Fe3Co4Ga in #229 / r²SCAN / magnetic moment 1.86 μB/atom